1. Ba1 Ca2 Mg1 O8 Si2 (P-3, #147), substitutional antimony on the silicon site (SbSi), sublattice concentration 1/6: TASK net spin magnetic moment per cell 1 μ_B, largest local spin magnetic moment μ_spin 0.253 μ_B
2. diarsenic triselenide (C2/m, #12), substitutional tungsten on the arsenic site (WAs) (3-fold site), sublattice concentration 1/12: TPSS theoretical max. energy gap near EF 0.339 eV, theoretical HOMO-LUMO gap 0.000 eV [lab value: undoped As2Se3 (amorphous): optical gap = 1.76 eV (300 K, liquid quenched)]
3. Ba-Cu-Au-Zn compound Ba8Cu5AuZn2 (Fmm2, #42): HSE06 formation energy from the elements -0.1 eV per atom
4. A15 V3Au (Pm-3n), In substituting for Au, 1 in 8: r2SCAN unit-cell edge length a 4.851 Å, ⟨d⟩ from the doped site to its 12 NNs 2.734 Å, ΔV_atom/V_atom 0.670 %
5. SrSeO3 (P21/m), (100) surface, 8.4 Å film: PBEsol ionization potential 5.3 eV
6. CrW7B8 (C2): PBEsol formation energy from the elements -0.4 eV per atom
7. SrBPO5 (P31), Sb substituting for P, 1 in 9: r2SCAN theoretical max. energy gap near EF 3.973 eV, theoretical HOMO-LUMO gap 3.973 eV
8. Lu1 Po2 Tl1 (R-3m, #166): PBEsol theoretical direct band gap 0.557 eV
9. Nb2PdSi2 (niobium palladium silicide) (P4/mbm, #127), (101)-oriented surface, 12.7 Å slab: PET-MAD-S 1.6 (machine-learned potential) surface energy σ 2.4 J/m2
10. aluminium (I4/mmm, #139): PBEsol density of states within about 0.2 eV of the Fermi energy 0.405 states/eV per atom, average electron speed at the Fermi level 14.57 10⁵ m/s
11. La8Bi3Te4Se (R-3m): r²SCAN+SOC density of states within about 0.4 eV of the Fermi energy 0.552 states/eV per atom
12. Ga2S2Te (I41md), B substituting for Ga, 1 in 12: HSE06 theoretical max. energy gap near EF 2.870 eV, theoretical HOMO-LUMO gap 2.870 eV
13. F1 H2 O1 Rb1 (Pnma, #62), (010)-oriented surface, 6.2 Å slab: BLYP theoretical energy gap 4.9 eV
14. FrLiHgSe2 (francium lithium mercury selenide) (I-4m2, #119): r2SCAN theoretical direct band gap 1.165 eV
15. ordered In0.5Al1.5NP (P3m1, #156), (11-20)-oriented surface, 3.5 Å slab: HSEsol ionization potential 6.2 eV
16. BaPt4In6 (I-42m): optB88-vdW density of states within about 0.4 eV of the Fermi energy 0.374 states/eV per atom
17. Al4 As1 Ga2 P5 (P1, #1): r2SCAN (remark: doubtful) CBM effective mass 0.34 m_0
18. Fe-Co-Ga compound FeCo6Ga3 (P21/m, #11), (010)-oriented surface, 4.0 Å slab: r2SCAN density of states within about 0.2 eV of the Fermi energy 0.638 states/eV per atom, spin polarisation near the Fermi level -33.07 %, largest local spin magnetic moment μ_spin 3.083 μ_B
19. A15 Mo3Sn (Pm-3n, #223), substitutional germanium on the molybdenum site (GeMo), sublattice concentration 1/24: r²SCAN+D3(BJ)-ATM density of states within about 0.4 eV of the Fermi energy 0.565 states/eV per atom
20. RbAg3Te2 (rubidium silver telluride) (P-3m1, #164), neutral tellurium-on-silver antisite defect (TeAg), 36-atom supercell: HSE06 theoretical max. energy gap near EF 1.979 eV, theoretical HOMO-LUMO gap 0.000 eV, net spin magnetic moment per cell 1 μ_B, largest local spin magnetic moment μ_spin 0.279 μ_B
21. ZrPd2O6 (zirconium palladium oxide) (P-31m, #162): r²SCAN+D3(BJ) directionally averaged hole effective mass (harmonic mean) 1.421 m_0
22. FrZnAs (francium zinc arsenide) (P-6m2, #187), (11-20)-oriented surface, 4.2 Å slab: PBEsol ionization potential 3.1 eV
23. Zr4O (zirconium oxide) (R-3, #148), substitutional carbon on the oxygen site (CO) (site 1 of 2), sublattice concentration 1/6: PBEsol density of states within about 0.4 eV of the Fermi energy 0.723 states/eV per atom
24. YRuSi (yttrium ruthenium silicide) (P4/nmm, #129): PBEsol density of states within about 0.4 eV of the Fermi energy 0.670 states/eV per atom
25. CaInClBr2 (Cmcm), neutral Br vacancy, 30-atom cell: TASK theoretical max. energy gap near EF 2.535 eV, theoretical HOMO-LUMO gap 1.783 eV
26. NaZnSO4F (C2/c), neutral Na vacancy, 32-atom cell: HSE06 theoretical max. energy gap near EF 6.436 eV, theoretical HOMO-LUMO gap 0.091 eV, net spin magnetic moment per cell 1 μ_B, largest local spin magnetic moment μ_spin 0.097 μ_B
27. ZrRu3C (zirconium ruthenium carbide) (Pm-3m, #221), substitutional titanium on the zirconium site (TiZr), sublattice concentration 1/8: OFR2 (remark: doubtful: it includes the strain energy of another functional's geometry) substitution energy E_sub 0.6 eV
28. thallium monofluoride, slab model of the (010) surface, thickness of about 9 Å, with substitution of the outermost Tl by Cs: LDA conduction band minimum below the vacuum level 1.3 eV
29. Ti5Nb2C6N (P1), neutral N-on-C antisite (site 4 of 6), 28-atom cell: r²SCAN+rVV10 density of states within about 0.4 eV of the Fermi energy 0.290 states/eV per atom
30. zircon-type lutetium vanadate, substitutional tungsten on the lutetium site (W_Lu), sublattice concentration 1/6: r2SCAN unit-cell edge length a 6.930 Å, c-axis length 6.256 Å, ⟨d⟩ from the doped site to its 8 NNs 2.206 Å, ΔV_atom/V_atom -1.836 %
31. TiTa2NbC4 (P4mm): r²SCAN+SOC density of states within about 0.2 eV of the Fermi energy 0.326 states/eV per atom
32. Ba2RuFeO6 (barium ruthenium iron oxide) (Fm-3m, #225), substitutional iridium on the iron site (IrFe), sublattice concentration 1/4: PBEsol (remark: not the ground state) spin polarisation near the Fermi level 33.41 %, largest local spin magnetic moment μ_spin 3.517 μ_B